Calculated properties

At the r2SCAN+U+rVV10 level, triclinic FeRu$_{2}$(CO)$_{6}$Cl$_{6}$·3H$_{2}$O (#2) shows a depth of the opposite-spin VBM below the overall VBM of 0.89 eV and an absolute difference between majority- and minority-spin CBM energies of 0.02 eV.
According to r2SCAN+rVV10, monoclinic AlCuI$_{2}$Cl$_{2}$ (#5) has a m$_{e}$* at 5° from the ab-plane normal of 0.32 m_0, a conduction-band effective mass along b of 0.41 m_0 and an electron effective mass at 5° from the a axis of 0.53 m_0.
At the DFT-r2SCAN level, TeSe3O9 (Cc) shows a stiffness matrix element C$_{46}$ of 8.3 GPa.
According to DFT-r2SCAN, tetragonal Pt$_{4}$RhTi$_{5}$ (#123) has a D(E$_{F}$) of 0.67 per eV per atom.